With HSE06 on r2SCAN geometries, we obtain for a Ga atom (bonded to 4 O at 1.81 to 1.92 Å) in amorphous InGaZnO4 of low density (5.24 g/cm³) (defect-free, quenched sample 3) (remark: such values missed their lab check; a learned potential made the glass) a gallium-71 quadrupolar coupling C_Q of 26.7 MHz.